Calculated properties

According to r2SCAN, La2AuZn (Fm-3m) has a Drude plasma energy ħΩ_p of 4.77 eV, a vF,rms of 5.89 ×10⁵ m/s and a ρλ of 13.8 ×10⁻¹⁶ Ω m².
According to r2SCAN, Ti6FeSb2 (P-62m) has an iron electric field gradient (Vzz) of 7.91 ×10²¹ V/m², a Fe quadrupolar asymmetry parameter ηQ of 0.00, an antimony electric field gradient (Vzz) of 6.34 ×10²¹ V/m², a Sb quadrupolar asymmetry parameter ηQ of 0.00, a magnitude of e²qQ/h at the Sb site of 83.2 MHz and a highest Sb NQR frequency of 25.0 MHz.
At the r2SCAN level, Mg3AuGa (C2/m) shows an avg. Bader charge (Mg) of 1.52 e, an avg. Bader charge (Au) of -2.52 e and an avg. Bader charge (Ga) of -2.03 e.
At the r²SCAN+rVV10 level, BaMnSbF (P4/nmm) shows a G of 27.6 GPa, a Young's modulus of 69.6 GPa, a Poisson's ratio of 0.26, a density ρ of 5.72 g/cm^3, a B of 47.7 GPa and a universal elastic anisotropy index of 0.89.
At the r2SCAN level, K3CaIrO6 (R-3c) shows an average iridium spin moment with its induced spin polarisation included of 1.97 Bohr magnetons.
At the r2SCAN level, Zr2NiSi2 (C2/m) shows a ρλ along the worst axis of 22.0 ×10⁻¹⁶ Ω m².
At the r2SCAN level, Y3Mg3Ir2Ga (P-62m) shows an yttrium electric field gradient (Vzz) of 5.36 ×10²¹ V/m², an Y quadrupolar asymmetry parameter ηQ of 0.92, a magnesium electric field gradient (Vzz) of -0.60 ×10²¹ V/m², a Mg quadrupolar asymmetry parameter ηQ of 0.67, a magnitude of e²qQ/h at the Mg site of 2.88 MHz and a highest Mg NQR frequency of 0.806 MHz.
According to r2SCAN, Sc6Ir7Ga16 (Fm-3m) has an average volume per atom of 16 Å³/atom.
At the r2SCAN level, Ti3Ir2Ga3 (P-62m) shows a density of electronic states at εF of 0.27 per eV per atom.
At the r²SCAN with spin–orbit coupling level, BiInCl4 (C2/c) shows a spin splitting ΔEVB of 0.00 meV, a valence-band spin-splitting constant of 0.00 eV Å, a conduction-electron spin splitting of 0.00 meV and a spin-splitting parameter α of the conduction band of 0.00 eV Å.
According to r²SCAN+rVV10, CsCeBeSe4 (P21/m) has a magnetic moment at the Ce site of 0.25 Bohr magnetons.
According to r²SCAN+rVV10, La6Ge3TeSe2 (C2/m) has a Bader volume averaged over La sites of 24.0 Å³, a Bader volume averaged over Ge sites of 37.0 Å³, a Bader volume averaged over Te sites of 41.6 Å³ and a Bader volume averaged over Se sites of 36.0 Å³.
At the r²SCAN+U shifted to the HSE06 gap level, BaMoF7 (P21/m) shows a static index of refraction (electronic only) of 1.66, a high-frequency dielectric constant of 2.77, a refractive index at 589 nm of 1.70, a birefringence in the long-wavelength limit of 0.021, a 589 nm birefringence of 0.036 and an optical absorption edge at 1 μm⁻¹ (direct transitions only) of 4.66 eV.
At the r2SCAN level, CaLa2Au8 (C2/m) shows an average volume per atom of 23 Å³/atom.
According to r2SCAN, Pt3AuB (C2/m) has a 5d orbital population per Pt atom (occupied states) of 8.9, a centroid of the occupied Pt 5d PDOS (EF = 0) of -3.56 eV, a 5d orbital population per Au atom (occupied states) of 9.7, a centroid of the occupied Au 5d PDOS (EF = 0) of -3.95 eV, a 2p orbital population per B atom (occupied states) of 2.4 and a centroid of the occupied B 2p PDOS (EF = 0) of -5.59 eV.
At the r2SCAN level, Zr3Ru2Si4 (C2/m) shows a ρλ along the worst axis of 41.7 ×10⁻¹⁶ Ω m².
According to r2SCAN, Tl3(HSeO4)(SeO4) (Cm) has a valence-band separation Ev1 − Ev2 of 0.24 eV.
According to r2SCAN, Zr4Co2In5 (P2/m) has a 4d orbital population per Zr atom (occupied states) of 3.1, a centroid of the occupied Zr 4d PDOS (EF = 0) of -2.07 eV, a 3d orbital population per Co atom (occupied states) of 7.8, a centroid of the occupied Co 3d PDOS (EF = 0) of -2.20 eV, a 5s orbital population per In atom (occupied states) of 1.1 and a centroid of the occupied In 5s PDOS (EF = 0) of -5.90 eV.
According to r2SCAN, SrMg2PtGa (I4mm) has a ρλ along the worst axis of 12.8 ×10⁻¹⁶ Ω m².
According to r2SCAN, NbCo3 (P6_3/mmc) has a Drude plasma energy ħΩ_p of 2.66 eV, a vF,rms of 2.39 ×10⁵ m/s, a ρλ of 19.6 ×10⁻¹⁶ Ω m², an ωp,min of 2.57 eV, a highest plasma frequency ωp in any direction of 2.82 eV and a ρλ product along the best axis of 15.9 ×10⁻¹⁶ Ω m².
At the r²SCAN+rVV10 level, CaGeSe2 (Pm) shows a conduction-band density-of-states effective mass of 0.75 m0, an effective conduction band density of states (300 K) of 1.6e+19 cm⁻³, an energy separation to the next conduction band of 0.47 eV, a hole eff. mass of 0.36 m0, an effective hole mass for density of states calculations of 0.55 m0 and a VB effective density of states at 300 K of 1e+19 cm⁻³.
According to r2SCAN, La2Co5Ga4 (Fmmm) has a Bader volume averaged over La sites of 21.9 Å³, a Bader volume averaged over Co sites of 15.8 Å³ and a Bader volume averaged over Ga sites of 16.5 Å³.
According to r²SCAN shifted to the HSE06 gap, lead hydroxide (Cm) has an optical absorption edge at 1 μm⁻¹ (direct transitions only) of 3.75 eV, a calculated offset of the absorption onset above the band gap of 0.39 eV, an optical absorption edge at 10 μm⁻¹ (direct transitions only) of 4.06 eV, an α at 589 nm (direct transitions only) of 0.00 per μm and a limiting efficiency of a 0.5-micrometre-thick solar cell based on the direct absorption spectrum of 0.3 %.
At the r2SCAN level, YbIrSi (Pnma) shows a C_abs/V of a small sphere in water (400–700 nm) of 16 μm²/μm³ and a C_abs/V of a small sphere in water (700–1350 nm) of 6.2 μm²/μm³.